DFT results

Compound & Case & Method & Remark & d$_{avg}$ of the bonds involved in the stretching mode [Å] \\
\hline
hydroxylated α-cristobalite SiO$_{2}$(101) (single silanols, 4.9 OH/nm²) & band of the Hf-O stretch of OH bonded to Hf (the lower in wavenumber of 2 such; one mode per cell) at the reacting site after the step O-HfCl2(OH)* + H2O → O-HfCl(OH)2* + HCl (earlier: HfCl4 binds at O-H and loses Cl as HCl, then H2O replaces the grafted group's Cl with OH, releasing HCl), 1.6 nm² surface cell & PBEsol & the product may have lower forms & 2.017 \\